Calculated properties

| formula | space group | theory | result |
|---|---|---|---|
| IrLaPdSb2 | P4/nmm | r2SCAN | Pd 4d electron count per atom (filled states) 9.4; band center ε_4d − E_F of occupied Pd states -3.13 eV; Sb 5s electron count per atom (filled states) 1.5; band center ε_5s − E_F of occupied Sb states -10.19 eV; Sb 5p electron count per atom (filled states) 3.3; band center ε_5p − E_F of occupied Sb states -3.84 eV |
| Y5Mg4Al | P4/mmm | r2SCAN | Y 4d electron count per atom (filled states) 2.4; band center ε_4d − E_F of occupied Y states -1.21 eV; Al 3p electron count per atom (filled states) 2.4; band center ε_3p − E_F of occupied Al states -1.87 eV |